Experiment gives MnO(OH) (feitknechtite (β), P-3m1) a refractive index of 2.055 (at 589 nm, in the basal plane) and a refractive index of 1.95 (at 589 nm, along c). r²SCAN+U shifted to the HSE06 gap gives manganese oxyhydroxide (MnO(OH)) (space group Pnma) a refractive index at 589 nm (along a) of 1.95, a refractive index at 589 nm (along b) of 2.31 and a refractive index at 589 nm (along c) of 2.12.

r²SCAN shifted to the HSE06 gap gives lanthanum yttrium oxide (LaYO3) (space group Ibca) a refractive index at 589 nm (along a) of 1.95, a refractive index at 589 nm (along b) of 1.96 and a refractive index at 589 nm (along c) of 1.96.

r²SCAN+rVV10 shifted to the HSE06 gap predicts that TlNaK2Br4 (space group P2/m) has a refractive index at 589 nm (at 8° from a) of 1.82, a refractive index at 589 nm (along b) of 1.82 and a refractive index at 589 nm (nearly perpendicular to the ab plane) of 1.84.

r²SCAN+rVV10 shifted to the HSE06 gap gives CsCuZrSeS2 (space group Cmcm) a refractive index at 589 nm (along a) of 3.05, a refractive index at 589 nm (along b) of 2.63 and a refractive index at 589 nm (along c) of 3.59.

r²SCAN+rVV10 shifted to the HSE06 gap predicts that C4H18CaCl2O8 (space group C2/c) has a refractive index at 589 nm (at 19° from a) of 1.57, a refractive index at 589 nm (along b) of 1.57 and a refractive index at 589 nm (at 15° from c) of 1.60.

r²SCAN+rVV10 shifted to the HSE06 gap gives C22H12S4 (space group C2/c) a refractive index at 589 nm (at 7° from c) of 1.78, a refractive index at 589 nm (along b) of 2.42 and a refractive index at 589 nm (nearly perpendicular to the bc plane) of 4.52.

r²SCAN+rVV10 shifted to the HSE06 gap predicts that cesium dibromoiodide (CsIBr2) (space group R-3m) has a refractive index at 589 nm (across c) of 1.51 and a refractive index at 589 nm (along c) of 2.26.

r²SCAN+U shifted to the HSE06 gap gives Cr2Ca2O7 (space group P-1) a refractive index at 589 nm (at 42° from c) of 1.95, a refractive index at 589 nm (at 37° from a) of 2.25 and a refractive index at 589 nm (at 56° from c) of 2.25.

r²SCAN shifted to the HSE06 gap gives SnInF4 (space group P-1) a refractive index at 589 nm (at 46° from a) of 1.87, a refractive index at 589 nm (at 12° from c) of 1.93 and a refractive index at 589 nm (at 46° from b) of 2.01.

r²SCAN+rVV10 shifted to the HSE06 gap predicts that C14H18O12S2Zn (space group P-1) has a refractive index at 589 nm (at 19° from b) of 1.57, a refractive index at 589 nm (at 24° from a) of 1.87 and a refractive index at 589 nm (at 15° from c) of 1.97.

r²SCAN+rVV10 shifted to the HSE06 gap predicts that C13H10CrO5S (space group P-1) has a refractive index at 589 nm (at 53° from c) of 1.87, a refractive index at 589 nm (at 38° from b) of 2.03 and a refractive index at 589 nm (at 37° from a) of 2.24.

r²SCAN shifted to the HSE06 gap gives CsCmO2 (space group P63/mmc) a refractive index at 589 nm (across c) of 2.09 and a refractive index at 589 nm (along c) of 2.01.

r²SCAN shifted to the HSE06 gap predicts that Al4B6O15 (space group R3) has a refractive index at 589 nm (across c) of 1.59 and a refractive index at 589 nm (along c) of 1.62.

r²SCAN shifted to the HSE06 gap gives Pa2MnCaO8 (space group Cmmm) a refractive index at 589 nm (along a) of 2.44, a refractive index at 589 nm (along b) of 2.22 and a refractive index at 589 nm (along c) of 2.37.

r²SCAN shifted to the HSE06 gap predicts that LaTaO4 (space group I41/a) has a refractive index at 589 nm (across c) of 2.04 and a refractive index at 589 nm (along c) of 2.00.

r²SCAN shifted to the HSE06 gap gives Ag3SeF (space group P21/c) a refractive index at 589 nm (along c) of 3.14, a refractive index at 589 nm (perpendicular to the bc plane) of 3.29 and a refractive index at 589 nm (along b) of 3.71.

r²SCAN+U shifted to the HSE06 gap predicts that KNiAsO4 (space group R-3) has a refractive index at 589 nm (across c) of 1.73 and a refractive index at 589 nm (along c) of 1.71.

r²SCAN+rVV10 shifted to the HSE06 gap gives CaSiCl (space group R-3m) a refractive index at 589 nm (across c) of 3.30 and a refractive index at 589 nm (along c) of 2.71.

r²SCAN shifted to the HSE06 gap gives Ga2MnTeS3 (space group P1) a refractive index at 589 nm (at 23° from c) of 2.59, a refractive index at 589 nm (at 33° from a) of 2.60 and a refractive index at 589 nm (at 47° from b) of 2.65.

r²SCAN+rVV10 shifted to the HSE06 gap gives ZnAu2(CN)8·8H2O (space group P-1) a refractive index at 589 nm (at 10° from a) of 1.50, a refractive index at 589 nm (at 27° from b) of 1.67 and a refractive index at 589 nm (at 36° from c) of 1.71.

r²SCAN shifted to the HSE06 gap gives In2MnIO8 (space group Cmmm) a refractive index at 589 nm (along a) of 2.16, a refractive index at 589 nm (along b) of 1.97 and a refractive index at 589 nm (along c) of 2.10.

r²SCAN shifted to the HSE06 gap predicts that W2ZnMgN4 (space group P-3m1) has a refractive index at 589 nm (across c) of 3.74 and a refractive index at 589 nm (along c) of 2.89.

r²SCAN shifted to the HSE06 gap gives Li4AgCl5 (space group P3m1) a refractive index at 589 nm (across c) of 1.65 and a refractive index at 589 nm (along c) of 1.67.

r²SCAN shifted to the HSE06 gap gives CuYSe2 (space group Pnma) a refractive index at 589 nm (along a) of 2.91, a refractive index at 589 nm (along b) of 3.12 and a refractive index at 589 nm (along c) of 3.15.